First-principles data

Compound & System & Functional & Remark & Log10 of the uptake rate on Cu(111) over that on SiO2 (150 °C) & Log10 of the uptake rate on Cu(111) over that on SiO2 (250 °C) \\
\hline
bare Cu(111) versus amorphous SiO2 with 4.1 OH per nm² & initial uptake of (cyclopentadienyl)tris(dimethylamido)hafnium after the inhibitor 1-octanethiol (100 Pa; a full layer wherever it stays), precursor at 10 Pa & transition-state theory on rev-vdW-DF2//r2SCAN+rVV10 (no better than guessing on published processes) & this method missed its lab check on sticking probabilities; first steps on ideal surfaces, not a film's selectivity; one patch of a glass that a learned potential made; the slab has a lower form; this approach missed its lab check on selectivity; uptake on Cu(111) is rough & -55.1 & -45.8 \\